{"formula": "LuYV2O8", "sg": "I-4m2", "xc": "r²SCAN shifted to the HSE06 gap", "RI (long-wavelength limit)": 2.05, "ε_∞": 4.20, "refractive index at 589 nm": 2.10, "Δn (long-wavelength limit)": 0.164, "birefringence at 589 nm": 0.179, "reciprocal dispersive power": 28}
{"formula": "F7 In2 Na1", "sg": "Cmmm", "xc": "r²SCAN shifted to the HSE06 gap", "RI (long-wavelength limit)": 1.44, "ε_∞": 2.07, "refractive index at 589 nm": 1.45, "Δn (long-wavelength limit)": 0.009, "birefringence at 589 nm": 0.010, "reciprocal dispersive power": 73}
{"formula": "Br4 Co1 Li2", "sg": "P2/m", "xc": "r²SCAN+U shifted to the HSE06 gap", "RI (long-wavelength limit)": 1.87, "ε_∞": 3.51, "refractive index at 589 nm": 1.91, "Δn (long-wavelength limit)": 0.028, "birefringence at 589 nm": 0.031, "reciprocal dispersive power": 30}
{"formula": "Na2CeNpTe4", "sg": "P2/m", "xc": "r²SCAN+rVV10 shifted to the HSE06 gap", "RI (long-wavelength limit)": 2.60, "ε_∞": 6.78, "refractive index at 589 nm": 3.20, "Δn (long-wavelength limit)": 0.261, "birefringence at 589 nm": 0.878, "energy at which direct absorption first reaches 1 per micrometre [eV]": 1.65}
{"formula": "C18H20Ag2N8", "sg": "P-1", "xc": "r²SCAN+rVV10 shifted to the HSE06 gap", "RI (long-wavelength limit)": 1.78, "ε_∞": 3.16, "refractive index at 589 nm": 1.82, "Δn (long-wavelength limit)": 0.269, "birefringence at 589 nm": 0.291, "reciprocal dispersive power": 25}
{"formula": "K2Pb2O3", "sg": "I213", "xc": "r²SCAN shifted to the HSE06 gap + spin-orbit coupling", "RI (long-wavelength limit)": 2.20, "ε_∞": 4.85, "refractive index at 589 nm": 2.44, "energy at which direct absorption first reaches 1 per micrometre [eV]": 1.87, "calculated excess of the optical onset over the energy gap [eV]": 0.13, "energy at which direct absorption first reaches 10 per micrometre [eV]": 2.96}
{"formula": "Hf1 Mn1 Se5 Sr2", "sg": "Cmc21", "xc": "r²SCAN+rVV10 shifted to the HSE06 gap", "RI (long-wavelength limit)": 2.62, "ε_∞": 6.86, "refractive index at 589 nm": 2.92, "Δn (long-wavelength limit)": 0.143, "birefringence at 589 nm": 0.183, "energy at which direct absorption first reaches 1 per micrometre [eV]": 1.76}
{"formula": "Bi1 Br6 Li1 Na2", "sg": "R3", "xc": "r²SCAN+rVV10 shifted to the HSE06 gap", "RI (long-wavelength limit)": 1.96, "ε_∞": 3.85, "refractive index at 589 nm": 2.04, "Δn (long-wavelength limit)": 0.037, "birefringence at 589 nm": 0.044, "reciprocal dispersive power": 16}
{"formula": "Li2 Mo1 O6 U1", "sg": "P1", "xc": "r²SCAN+U shifted to the HSE06 gap", "RI (long-wavelength limit)": 2.47, "ε_∞": 6.11, "refractive index at 589 nm": 3.16, "Δn (long-wavelength limit)": 0.155, "birefringence at 589 nm": 0.679, "energy at which direct absorption first reaches 1 per micrometre [eV]": 1.64}
{"formula": "Be1 F5 Y1", "sg": "C2/c", "xc": "r²SCAN shifted to the HSE06 gap", "RI (long-wavelength limit)": 1.37, "ε_∞": 1.88, "refractive index at 589 nm": 1.38, "Δn (long-wavelength limit)": 0.014, "birefringence at 589 nm": 0.015, "reciprocal dispersive power": 100}
{"formula": "Fr1 Ni1 P1 S4", "sg": "I4/mcm", "xc": "r²SCAN+rVV10 shifted to the HSE06 gap", "RI (long-wavelength limit)": 1.94, "ε_∞": 3.75, "refractive index at 589 nm": 2.00, "Δn (long-wavelength limit)": 0.304, "birefringence at 589 nm": 0.365, "reciprocal dispersive power": 19}
{"formula": "C16H12ClFO2S", "sg": "P-1", "xc": "r²SCAN+rVV10 shifted to the HSE06 gap", "RI (long-wavelength limit)": 1.90, "ε_∞": 3.60, "refractive index at 589 nm": 1.99, "Δn (long-wavelength limit)": 0.568, "birefringence at 589 nm": 0.724, "reciprocal dispersive power": 11}